{"formula": "m-ZrO₂", "case": "Y–La defect pair (Y_Zr–La_Zr), q = 0", "xc": "r2SCAN", "remark": "such values missed their lab check", "initial-state O 1s BE shift vs. pristine bulk (one atom at 5.1 Å from the defect center, lower-valued of 2 distinct environments there) [eV]": -0.22, "initial-state O 1s core-level binding energy shift relative to the pristine crystal for an atom 5.1 Å from the defect center (higher value of 2 inequivalent site types at that distance) [eV]": 0.32}
{"formula": "m-HfO₂", "case": "Sr–Si defect pair (Sr_Hf–Si_Hf), q = -2", "xc": "r2SCAN", "remark": "such values missed their lab check", "initial-state O 1s BE shift vs. pristine bulk (one atom at 1.4 Å from the defect center, lower-valued of 2 distinct environments there) [eV]": -0.37, "initial-state O 1s core-level binding energy shift relative to the pristine crystal for an atom 1.4 Å from the defect center (higher value of 2 inequivalent site types at that distance) [eV]": -0.23, "initial-state O 1s core-level binding energy shift relative to the pristine crystal for an atom 2.4 Å from the defect center [eV]": 0.12, "initial-state O 1s core-level binding energy shift relative to the pristine crystal for an atom 2.7 Å from the defect center [eV]": -0.59, "initial-state O 1s core-level binding energy shift relative to the pristine crystal for an atom 2.8 Å from the defect center [eV]": -1.14, "initial-state O 1s core-level binding energy shift relative to the pristine crystal for an atom 3.0 Å from the defect center [eV]": 0.07}